Computed values

Crystal  Symmetry  System  Theory  Remark  Result
BaPd3Zn2  P6/mmm, #191  -  DFT-PBEsol  -  ρ(300 K) for 8 nm × 8 nm wire 9.6 μΩ·cm
ThGe  Fm-3m, #225  -  anisotropic Eliashberg theory in PBEsol  -  anisotropic Eliashberg Tc 0.0 K
K3TmU3O12  R-3m, #166  -  DFT (r2SCAN)  -  volume per atom 16 Å³ per atom
Pt2O3F2  C2/m, #12  -  DFT (r2SCAN)  -  net spin moment 0.0 μ_B/atom
LuWSe2Br3  P3  gap: HSE06, wavelength: 589, thickness: 500  r2SCAN with spin-orbit coupling, by independent particles and with the shift to HSE06's gap  rough  α_SOC(589 nm) 4.18 per μm
BiSb3O6  R-3m  -  r2SCAN+rVV10  -  formation energy -1.4 eV per atom
K2CdF4  I4/mmm, #139  -  DFT (r2SCAN)  -  volume per atom 18 Å³ per atom
Ge5Te3Br4  Imm2  -  optB86b-vdW  -  net spin moment 0.0 μ_B/atom
Ba4OI3Cl3  P63mc, #186  -  r2SCAN+rVV10  -  hydrostatic piezoelectric charge coefficient 13.9 pC/N; minimum principal piezoelectric strain coefficient for a field along the polar axis -9.7 pC/N; maximum shear piezoelectric coefficient 37.4 pC/N; largest squared coupling factor of the thickness-shear mode 13.5 %
Li6AlSn  P4/mmm, #123  -  r2SCAN, from the optical spectrum  -  conduction-electron plasma energy 5.66 eV
CaTl2Pb  P4/mmm, #123  -  DFT (r2SCAN)  -  formation energy -0.3 eV per atom
BeAlF5  Cmc21  -  r2SCAN, of the electrons alone, at long wavelengths  -  refractive index anisotropy (Δn) 0.006; optical index n 1.332
Ga(NH2)F2  C2/m  -  r2SCAN+rVV10  -  net spin moment 0.0 μ_B/atom
GeF3  P21/c  -  DD-r2SCANH with spin-orbit coupling  -  energy by which the lowest direct gap exceeds the band gap with the DD-r2SCANH functional 0.00 eV
1T-TiSe2  -  -  r2SCAN+rVV10  -  net spin moment 0.0 μ_B/atom
HfMo8Ga  C2/m, #12  spin polarisation off  DFT (r2SCAN)  -  volume per atom 16 Å³ per atom